At the rVV10 level, tungsten at the niobium position (site 2 of 2) in triclinic NbS₃ (on 1 of 8 sublattice sites) shows a DOS within ~0.4 eV of EF of 0.208 states/eV per atom.
According to BEEF-vdW, zinc at the palladium position (site 4 of 4) in ZrMn₂Pd₉ [P4/mmm, no. 123] (on 1 of 18 sublattice sites) has a DOS within ~0.4 eV of EF of 0.535 states/eV per atom, a spin polarization around the Fermi energy of 13.76 %, a net spin magnetisation per cell of 16.89 μ_B and a maximum atom-resolved spin moment of 3.908 μ_B.
At the DFT-r2SCAN level, Hg substituting for Zn (9-fold site) in Ca3PtZn3 [P-1] (1 in 12) shows a DOS within ~0.4 eV of EF of 0.564 states/eV per atom.
According to DFT-PBEsol, UIr₂ [Fd-3m, no. 227] has a DOS within ~0.4 eV of EF of 1.764 states/eV per atom, a spin polarization around the Fermi energy of 33.76 % and a maximum atom-resolved spin moment of 1.087 μ_B.
According to DFT-PBEsol, neutral antisite carbon on the germanium sublattice (site 2 of 3) in Ge₃Si₆C [Imm2, no. 44] (calculated in a cell of 50 atoms) has a DOS within ~0.4 eV of EF of 0.088 states/eV per atom.
According to r2SCAN+D3(BJ)-ATM, hafnium at the calcium position in CaCuPtGe₂ [I-4m2, no. 119] (on 1 of 5 sublattice sites) has a DOS within ~0.4 eV of EF of 0.403 states/eV per atom.
According to r2SCAN+SOC, a neutral H interstitial in Zr4GeSi [P4/mcc] (24-atom cell) has a DOS within ~0.4 eV of EF of 0.456 states/eV per atom.
According to DFT (LDA), a neutral missing magnesium atom in Mg₃In [P6₃/mmc, no. 194] (calculated in a cell of 24 atoms) has a DOS within ~0.4 eV of EF of 0.381 states/eV per atom.
According to HSE03, a neutral missing hafnium atom (site 2 of 4) in ordered HfS₀.₂₅Se₀.₇₅Te [Pm, no. 6] (calculated in a cell of 24 atoms) (remark: doubtful: the cell, or its vacuum, may be too small for this result) has a DOS within ~0.4 eV of EF of 0.257 states/eV per atom.
At the DFT-r2SCAN level, iron at the vanadium position in rutile VO₂ (on 1 of 8 sublattice sites) shows a DOS within ~0.4 eV of EF of 0.409 states/eV per atom, a net spin magnetisation per cell of 11 μ_B and a maximum atom-resolved spin moment of 3.931 μ_B.
According to DFT-HSE06, a neutral missing indium atom in Ni₃InSn₂ [P6/mmm, no. 191] (calculated in a cell of 36 atoms) has a DOS within ~0.4 eV of EF of 0.352 states/eV per atom.
At the HSE12s level, boron at the tellurium position in Nb₃Te [Pm-3n, no. 223] (on 1 of 8 sublattice sites) shows a DOS within ~0.4 eV of EF of 0.373 states/eV per atom.
According to rev-vdW-DF2, a neutral Sn-on-Pt antisite in TaSn2Pt2Se10 [P-3m1] (45-atom cell) has a DOS within ~0.4 eV of EF of 0.226 states/eV per atom.
According to DFT (LDA), Pt2SnSb3 [Pm] has a DOS within ~0.4 eV of EF of 0.293 states/eV per atom.
At the SCAN+rVV10 level, neutral antisite chromium on the hafnium sublattice in ordered Hf₀.₅Ti₀.₅Cr₂ [F-43m, no. 216] (calculated in a cell of 24 atoms) shows a DOS within ~0.4 eV of EF of 0.718 states/eV per atom.
At the DFT-HSE06 level, a neutral missing boron atom in ordered Nb₂In₀.₅Ga₀.₅B [P-6m2, no. 187] (calculated in a cell of 32 atoms) shows a DOS within ~0.4 eV of EF of 0.338 states/eV per atom.
According to DFT-r2SCAN, neutral nitrogen at an interstitial site in Ti₅Si₃O [P6₃/mcm, no. 193] (calculated in a cell of 36 atoms) has a DOS within ~0.4 eV of EF of 0.479 states/eV per atom.
At the HSEsol level, Fe₅Co₃B₄ [Cm, no. 8] shows a DOS within ~0.4 eV of EF of 0.284 states/eV per atom, a spin polarization around the Fermi energy of -21.15 % and a maximum atom-resolved spin moment of 3.034 μ_B.
At the DFT (LDA) level, Ba₃Mg₂Cd₂Au₄ [Imm2, no. 44] shows a DOS within ~0.4 eV of EF of 0.519 states/eV per atom.
At the TM level, Mo substituting for Ta (site 2 of 2) in Ti3Ta2NbRu6 [P4mm] (1 in 4) shows a DOS within ~0.4 eV of EF of 0.801 states/eV per atom.
According to DFT-HSE06, tin at the antimony position in Ca₆PdSb₂ [P-62m, no. 189] (x_Sn = 25%) has a DOS within ~0.4 eV of EF of 0.514 states/eV per atom.
According to BEEF-vdW, a neutral missing nitrogen atom in Ti₅Mo₃C₂N₂ [C2, no. 5] (calculated in a cell of 36 atoms) has a DOS within ~0.4 eV of EF of 0.689 states/eV per atom.
At the SOGGA level, Zr₆IrTeSe [P-62c, no. 190] shows a DOS within ~0.4 eV of EF of 0.713 states/eV per atom.
According to DFT-r2SCAN, Nb₂CN [Imm2, no. 44] has a DOS within ~0.4 eV of EF of 0.488 states/eV per atom.
According to DFT-HSE06, Sr7Bi3O2 [I4/mmm] has a DOS within ~0.4 eV of EF of 0.384 states/eV per atom.
According to optPBE-vdW, ordered Pd₄Te₀.₅Se₀.₅ [C2, no. 5] has a DOS within ~0.4 eV of EF of 0.751 states/eV per atom.
At the HSE06+D3(BJ) level, gallium at the tin position (next to 6 Se) in TaSn₂SSe₅ [P3m1, no. 156] (on 1 of 8 sublattice sites) shows a DOS within ~0.4 eV of EF of 0.240 states/eV per atom.
According to v2-sregTM, cadmium at the gallium position in ordered CaIn₀.₅Ga₀.₅N [P4mm, no. 99] (on 1 of 4 sublattice sites) (remark: doubtful) has a DOS within ~0.4 eV of EF of 0.183 states/eV per atom.
At the MS-PBEl level, neutral nitrogen at an interstitial site in Ag₃Ga₂Al₆ [R-3m, no. 166] (calculated in a cell of 44 atoms) shows a DOS within ~0.4 eV of EF of 0.308 states/eV per atom.
According to DFT-r2SCAN, neutral antisite silver on the gold sublattice (5-fold site) in La₂Au₃AgSi₄ [P-4m2, no. 115] (calculated in a cell of 30 atoms) has a DOS within ~0.4 eV of EF of 0.311 states/eV per atom.
At the DFT-r2SCAN level, a neutral H interstitial in Hf3Ti2Se9Te [P3m1] (45-atom cell) shows a DOS within ~0.4 eV of EF of 0.260 states/eV per atom.
According to DFT-PBEsol, neutral antisite titanium on the rhodium sublattice (next to 4 Rh and 8 Ti) in Ti₂TaRh₃ [P4/mmm, no. 123] (calculated in a cell of 24 atoms) has a DOS within ~0.4 eV of EF of 0.902 states/eV per atom.